First-principles data

Crystal & Symmetry & Case & Method & Remark & Result \\
\hline
ferroelectric orthorhombic hafnia & - & titanium–strontium defect pair (Ti_Hf–Sr_Hf), ground-state structure at each charge state q & hybrid DFT (HSE06) & the pair may not be bound; the supercell may bias an open shell's anisotropy; not checked against measurements & lowest principal elastic dipole moment at charge -3 and EF = Ev (positive sign: defect expands the lattice) 14.5 eV; intermediate principal value of the elastic dipole tensor (positive = expansive) for charge state -3, Fermi level at the VBM 20.6 eV; P1 in the -3 charge state for EF = Ev (elastic dipole principal values ordered P1 ≥ P2 ≥ P3, positive for dilatation of the crystal) 29.6 eV \\
4H-silicon carbide & - & chlorine–boron defect pair (Cl_C–B_Si), ground-state structure at each charge state q & hybrid DFT (HSE06) & not checked against measurements & lowest principal elastic dipole moment at charge +1 and EF = Ev (positive sign: defect expands the lattice) -0.3 eV; intermediate principal value of the elastic dipole tensor (positive = expansive) for charge state +1, Fermi level at the VBM 6.3 eV; P1 in the +1 charge state for EF = Ev (elastic dipole principal values ordered P1 ≥ P2 ≥ P3, positive for dilatation of the crystal) 12.5 eV \\
theta-aluminum oxide & - & interstitial palladium atom, in the energetically most favorable arrangement on its migration route & DFT (PBEsol) & a rival form or path lies close; not checked against measurements & lowest principal elastic dipole moment at charge +2 and EF = Ev (positive sign: defect expands the lattice) 1.3 eV; intermediate principal value of the elastic dipole tensor (positive = expansive) for charge state +2, Fermi level at the VBM 17.9 eV; P1 in the +2 charge state for EF = Ev (elastic dipole principal values ordered P1 ≥ P2 ≥ P3, positive for dilatation of the crystal) 33.9 eV \\
alpha-quartz silica & P3221 & gold dopant on a silicon site, ground-state structure at each charge state q & hybrid DFT (HSE06) & the supercell may bias an open shell's anisotropy; depends on the cell's size; not checked against measurements & minimum principal component of the elastic dipole tensor for q = 0 (positive = expansive) -4.7 eV; median of the three elastic dipole tensor eigenvalues for the defect with charge 0 (positive when the crystal tends to expand) 6.6 eV; P1 in the 0 charge state (elastic dipole principal values ordered P1 ≥ P2 ≥ P3, positive for dilatation of the crystal) 16.0 eV \\
rutile germania & - & osmium dopant on a germanium site, ground-state structure at each charge state q & hybrid DFT (HSE06) & the spin is unsure; the supercell may bias an open shell's anisotropy; not checked against measurements & lowest principal elastic dipole moment at charge +1 and EF = Ev (positive sign: defect expands the lattice) 5.4 eV; intermediate principal value of the elastic dipole tensor (positive = expansive) for charge state +1, Fermi level at the VBM 9.0 eV; P1 in the +1 charge state for EF = Ev (elastic dipole principal values ordered P1 ≥ P2 ≥ P3, positive for dilatation of the crystal) 12.0 eV \\
cubic yttria & Ia-3 & germanium–germanium defect pair (Ge_Y–Ge_Y), ground-state structure at each charge state q & hybrid DFT (HSE06) & not checked against measurements & minimum principal component of the elastic dipole tensor for q = 0 (positive = expansive) -8.0 eV; median of the three elastic dipole tensor eigenvalues for the defect with charge 0 (positive when the crystal tends to expand) -4.0 eV; P1 in the 0 charge state (elastic dipole principal values ordered P1 ≥ P2 ≥ P3, positive for dilatation of the crystal) -2.0 eV \\
wurtzite zinc oxide & - & sulfur–nitrogen defect pair (S_O–N_O), ground-state structure at each charge state q & DFT (r2SCAN) & not checked against measurements & lowest principal elastic dipole moment at charge -1 and EF = Ev (positive sign: defect expands the lattice) 10.4 eV; intermediate principal value of the elastic dipole tensor (positive = expansive) for charge state -1, Fermi level at the VBM 11.4 eV; P1 in the -1 charge state for EF = Ev (elastic dipole principal values ordered P1 ≥ P2 ≥ P3, positive for dilatation of the crystal) 11.8 eV \\
monoclinic gallium(III) oxide & - & zinc–tin defect pair (Zn_Ga–Sn_Ga), ground-state structure at each charge state q & hybrid DFT (HSE06) & the supercell may bias an open shell's anisotropy; not checked against measurements & lowest principal elastic dipole moment at charge +1 and EF = Ev (positive sign: defect expands the lattice) 9.4 eV; intermediate principal value of the elastic dipole tensor (positive = expansive) for charge state +1, Fermi level at the VBM 11.8 eV; P1 in the +1 charge state for EF = Ev (elastic dipole principal values ordered P1 ≥ P2 ≥ P3, positive for dilatation of the crystal) 12.7 eV \\
ZrSiO4 & I41/amd & interstitial Ni, in the lowest form on its migration path & hybrid DFT (HSE06) & the supercell may bias an open shell's anisotropy; not checked against measurements & lowest principal elastic dipole moment at charge +2 and EF = Ev (positive sign: defect expands the lattice) 6.6 eV; intermediate principal value of the elastic dipole tensor (positive = expansive) for charge state +2, Fermi level at the VBM 7.5 eV; P1 in the +2 charge state for EF = Ev (elastic dipole principal values ordered P1 ≥ P2 ≥ P3, positive for dilatation of the crystal) 16.1 eV \\
A-type lanthana & - & oxygen–zirconium defect pair (O_i–Zr_La), ground-state structure at each charge state q & hybrid DFT (HSE06) & not checked against measurements & lowest principal elastic dipole moment at charge -1 and EF = Ev (positive sign: defect expands the lattice) 1.9 eV; intermediate principal value of the elastic dipole tensor (positive = expansive) for charge state -1, Fermi level at the VBM 1.9 eV; P1 in the -1 charge state for EF = Ev (elastic dipole principal values ordered P1 ≥ P2 ≥ P3, positive for dilatation of the crystal) 8.2 eV \\
wurtzite beryllium oxide & - & interstitial tungsten atom, in the energetically most favorable arrangement on its migration route & DD-r²SCAN & a rival form or path lies close; the supercell may bias an open shell's anisotropy; not checked against measurements & lowest principal elastic dipole moment at charge +2 and EF = Ev (positive sign: defect expands the lattice) 25.5 eV; intermediate principal value of the elastic dipole tensor (positive = expansive) for charge state +2, Fermi level at the VBM 35.2 eV; P1 in the +2 charge state for EF = Ev (elastic dipole principal values ordered P1 ≥ P2 ≥ P3, positive for dilatation of the crystal) 37.8 eV \\
zircon-type hafnium silicate & - & vacancy–nitrogen defect pair (Va_O–N_O), ground-state structure at each charge state q & DD-r²SCAN & not checked against measurements & lowest principal elastic dipole moment at charge -1 and EF = Ev (positive sign: defect expands the lattice) -3.7 eV; intermediate principal value of the elastic dipole tensor (positive = expansive) for charge state -1, Fermi level at the VBM 0.2 eV; P1 in the -1 charge state for EF = Ev (elastic dipole principal values ordered P1 ≥ P2 ≥ P3, positive for dilatation of the crystal) 0.5 eV \\
cubic diamond (carbon) & - & tin–beryllium defect pair (Sn_C–Be_C), ground-state structure at each charge state q & hybrid DFT (HSE06) & - & lowest principal elastic dipole moment at charge +1 and EF = Ev (positive sign: defect expands the lattice) 23.5 eV; intermediate principal value of the elastic dipole tensor (positive = expansive) for charge state +1, Fermi level at the VBM 51.4 eV; P1 in the +1 charge state for EF = Ev (elastic dipole principal values ordered P1 ≥ P2 ≥ P3, positive for dilatation of the crystal) 59.6 eV \\
monoclinic zirconium dioxide & - & yttrium–nitrogen defect pair (Y_Zr–N_O), ground-state structure at each charge state q & DFT (r2SCAN) & the supercell may bias an open shell's anisotropy; not checked against measurements & lowest principal elastic dipole moment at charge +3 and EF = Ev (positive sign: defect expands the lattice) 10.4 eV; intermediate principal value of the elastic dipole tensor (positive = expansive) for charge state +3, Fermi level at the VBM 12.8 eV; P1 in the +3 charge state for EF = Ev (elastic dipole principal values ordered P1 ≥ P2 ≥ P3, positive for dilatation of the crystal) 21.0 eV \\
ZB gallium arsenide & - & sulfur–gallium defect pair (S_As–Ga_As), ground-state structure at each charge state q & hybrid DFT (HSE06) & - & minimum principal component of the elastic dipole tensor for q = 0 (positive = expansive) -2.7 eV; median of the three elastic dipole tensor eigenvalues for the defect with charge 0 (positive when the crystal tends to expand) 2.5 eV; P1 in the 0 charge state (elastic dipole principal values ordered P1 ≥ P2 ≥ P3, positive for dilatation of the crystal) 3.3 eV \\
2H-aluminum nitride & - & vacancy–calcium defect pair (Va_N–Ca_Al), ground-state structure at each charge state q & DFT (r2SCAN) & not checked against measurements & lowest principal elastic dipole moment at charge +2 and EF = Ev (positive sign: defect expands the lattice) 13.3 eV; intermediate principal value of the elastic dipole tensor (positive = expansive) for charge state +2, Fermi level at the VBM 13.8 eV; P1 in the +2 charge state for EF = Ev (elastic dipole principal values ordered P1 ≥ P2 ≥ P3, positive for dilatation of the crystal) 23.9 eV \\
BN (boron nitride) & F-43m & hydrogen–beryllium defect pair (H_i–Be_B), ground-state structure at each charge state q & DFT (r2SCAN) & the pair may not be bound; not checked against measurements & lowest principal elastic dipole moment at charge -2 and EF = Ev (positive sign: defect expands the lattice) 15.2 eV; intermediate principal value of the elastic dipole tensor (positive = expansive) for charge state -2, Fermi level at the VBM 18.5 eV; P1 in the -2 charge state for EF = Ev (elastic dipole principal values ordered P1 ≥ P2 ≥ P3, positive for dilatation of the crystal) 24.3 eV \\
HfZrO4 (HZO) & Pc & strontium–nitrogen defect pair (Sr_Hf–N_O), chemically ordered alloy, most stable configuration at every charge state & DD-r²SCAN & the supercell may bias an open shell's anisotropy; not checked against measurements & lowest principal elastic dipole moment at charge +2 and EF = Ev (positive sign: defect expands the lattice) 15.4 eV; intermediate principal value of the elastic dipole tensor (positive = expansive) for charge state +2, Fermi level at the VBM 22.6 eV; P1 in the +2 charge state for EF = Ev (elastic dipole principal values ordered P1 ≥ P2 ≥ P3, positive for dilatation of the crystal) 34.1 eV \\
rhombohedral perovskite LAO & - & vacancy–silicon defect pair (Va_La–Si_Al), ground-state structure at each charge state q & DFT (r2SCAN) & rough, as the host's stress is far from linear; not checked against measurements & lowest principal elastic dipole moment at charge -2 and EF = Ev (positive sign: defect expands the lattice) -10.9 eV; intermediate principal value of the elastic dipole tensor (positive = expansive) for charge state -2, Fermi level at the VBM -10.9 eV; P1 in the -2 charge state for EF = Ev (elastic dipole principal values ordered P1 ≥ P2 ≥ P3, positive for dilatation of the crystal) -3.8 eV \\
wurtzite gallium nitride & - & germanium–calcium defect pair (Ge_Ga–Ca_Ga), ground-state structure at each charge state q & DFT (r2SCAN) & not checked against measurements & minimum principal component of the elastic dipole tensor for q = 0 (positive = expansive) 10.4 eV; median of the three elastic dipole tensor eigenvalues for the defect with charge 0 (positive when the crystal tends to expand) 12.8 eV; P1 in the 0 charge state (elastic dipole principal values ordered P1 ≥ P2 ≥ P3, positive for dilatation of the crystal) 13.1 eV \\
germanium-I & - & vacancy–vacancy defect pair (Va_Ge–Va_Ge), ground-state structure at each charge state q & HSEsol & the spin is unsure & lowest principal elastic dipole moment at charge -3 and EF = Ev (positive sign: defect expands the lattice) -20.8 eV; intermediate principal value of the elastic dipole tensor (positive = expansive) for charge state -3, Fermi level at the VBM -12.8 eV; P1 in the -3 charge state for EF = Ev (elastic dipole principal values ordered P1 ≥ P2 ≥ P3, positive for dilatation of the crystal) -11.1 eV \\
diamond cubic Si & Fd-3m & B on Si's site next to Pt on Si's site, in its lowest form at each charge & hybrid DFT (HSE06) & - & lowest principal elastic dipole moment at charge -1 and EF = Ev (positive sign: defect expands the lattice) -18.4 eV; intermediate principal value of the elastic dipole tensor (positive = expansive) for charge state -1, Fermi level at the VBM -18.4 eV; P1 in the -1 charge state for EF = Ev (elastic dipole principal values ordered P1 ≥ P2 ≥ P3, positive for dilatation of the crystal) -3.7 eV \\